DFT results

At the r2SCAN+rVV10 level, a (101)-oriented HgSnAs2 surface (space group I-42d) shows a γ_surf of 0.5 J/m^2.
At the r2SCAN+rVV10 level, a (10-11)-oriented Rb2HfW3O12 surface (space group R-3m) shows a γ_surf of 0.8 J/m^2.
At the r2SCAN level, a (210)-oriented WFeB surface (space group Pnma) shows a γ_surf of 3.1 J/m^2.
According to r2SCAN, the (001) surface of CoNiGe (space group Pnma) has a γ_surf of 1.7 J/m^2.
According to PBEsol, a (001)-oriented Fe4CoB3 surface (space group I4/mcm) (differently terminated) has a γ_surf of 3.2 J/m^2.
According to r2SCAN, a (013)-oriented MgB6H5 surface (space group Imma) has a γ_surf of 0.3 J/m^2.
According to r2SCAN, a (101)-oriented CoIr surface (space group I4_1/amd) has a γ_surf of 2.5 J/m^2.
According to r2SCAN, a (113)-oriented Fe2Pd3CuAl6 surface (space group P4/mmm) has a γ_surf of 1.5 J/m^2.